[DFT (PBEsol)] Pr2V2O7 (Fd-3m): E_form = -2.96 eV per atom
[DFT-LDA] indium aluminum oxide InAlO₃ (R3̄c, #167) (remark: doubtful: it includes the strain energy of another functional's geometry): E_form = -2.52 eV per atom
[rVV10] Se₄Te₄V₃W (P3m1, #156): E_form = -0.37 eV per atom
[DFT (PBE)] Sn4S5Se3 (Pm) (remark: doubtful: it includes the strain energy of another functional's geometry): E_form = -0.30 eV per atom
[DFT (PBE)] Br₃Cs₂Ge₂I₃ (Pmmm, #47): E_form = -1.07 eV per atom
[DFT (PBEsol)] barium hafnium tin oxide Ba₃HfSn₂O₉ (P3̄m1, #164): E_form = -2.68 eV per atom
[PET-OMAD-S+D3(BJ) (machine-learned potential)] zinc blende ZnSe: E_form = -0.60 eV per atom [experimental value: formation enthalpy -163.2 kJ/mol (298 K)]
[PET-OMAD-S (machine-learned potential)] tin silicide SnSi₂ (P3̄m1, #164): E_form = 0.16 eV per atom
[PET-OMat-S (machine-learned potential)] Hf3TaSi8 (C222): E_form = -0.47 eV per atom
[r²SCAN+rVV10] cobalt platinum silicide Co₂Pt₃Si₁₀ (I4/mmm, #139): E_form = -0.43 eV per atom
[DFT (PBE)] lanthanum manganese carbide LaMnC₂ (P4₁, #76): E_form = -0.17 eV per atom
[DFT (PBEsol)] hafnium nickel silicide HfNiSi₂ (Pmma, #51) (remark: doubtful: it includes the strain energy of another functional's geometry): E_form = -0.54 eV per atom
[DFT (PBE)] hafnium zirconium nitride HfZrN₂ (P6̄m2, #187): E_form = -1.72 eV per atom
[PET-MAD-S 1.6 (machine-learned potential)] CGe₉ (Cm, #8): E_form = 0.22 eV per atom
[DFT-LDA] Ge5SiN8 (I-4) (remark: doubtful: it includes the strain energy of another functional's geometry): E_form = -0.57 eV per atom
[MS2] AsB₂N (P6̄m2, #187) (remark: doubtful: it includes the strain energy of another functional's geometry): E_form = 0.73 eV per atom
[PET-OMat-S (machine-learned potential)] titanium carbide Ti₄C₃ (R3̄m, #166): E_form = -0.56 eV per atom
[PET-OMAD-S (machine-learned potential)] Pb₆S₃Se₅Zn₂ (Pm, #6): E_form = -0.52 eV per atom
[PET-MAD-S 1.6 (machine-learned potential)] Mo₂S₃Te (P3m1, #156) (remark: doubtful: it includes the strain energy of another functional's geometry): E_form = -0.78 eV per atom
[DFT (PBE)] Rh3Ge2Se2 (R-3m) (remark: doubtful: it includes the strain energy of another functional's geometry): E_form = -0.24 eV per atom
[DFT (PBEsol)] t-zirconium oxide: E_form = -3.50 eV per atom [experimental value: ZrO2 (monoclinic, P21/c): formation enthalpy -259 kcal/mol (298 K)]
[DFT (PBEsol)] Hg₃S₂Se (Imm2, #44): E_form = -0.20 eV per atom
[DFT (PBE)] hafnium titanium vanadium oxide HfTi₂VO₈ (Cmmm, #65) (remark: doubtful: it includes the strain energy of another functional's geometry): E_form = -2.91 eV per atom
[DFT (PBE)] Mg₂O₆SiZr (R3, #146): E_form = -2.87 eV per atom